First-principles data

We ran r2SCAN on the (101̄1) surface plane of rhombohedral LiSnAs in R3̄m, rhombohedral (3.6 Å film) (remark: doubtful: it includes the strain energy of another functional's geometry) and found that its E_surf is 0.45 J m-2.

When the (112̄0) surface plane of hexagonal Y₄SnC₂Bi in P6̄m2, hexagonal (9.0 Å film) is calculated with PBEsol, the vacuum work function is 2.80 eV.